1. amorphous 1:2:1 indium-gallium-zinc oxide, O atom (bonded to 2 Ga and 1 Zn; 3.34 Å from the defect) at an O vacancy holding one H (charge -1; as H on metal; the missing O was bonded to 3 In and 1 Ga; nearest metals Ga at 2.3 Å, In at 2.3 Å, In at 2.4 Å, In at 2.5 Å and Zn at 3.1 Å): LAK on r2SCAN geometries (remark: such values missed their lab check; a learned potential made the glass; it may ionize in a larger cell; metals trap two of the electrons, and in HSE06 such forms are almost never as stable as charge +1; includes a lasting rearrangement of the glass) ¹⁷O NMR quadrupolar coupling parameter C_Q 4.98 MHz